First-principles data

Formula & Space group & Case & Theory & net magnetization [μ_B/atom] \\
\hline
MnFeP2S6 & - & ultrathin sheet & DFT (PBEsol) & 0.50 \\
stranskiite (CuZn2As2O8) & - & (010)-plane biaxial strain: +2.25% & DFT (PBEsol) & 0.08 \\
FeGe2 & Fmmm & (110)-plane biaxial strain: -1% & DFT (PBE) & 0.00 \\
CdCl2-type CoCl2 & - & uniaxial strain ∥ [11-20]: +0.8% & rVV10 & 1.00 \\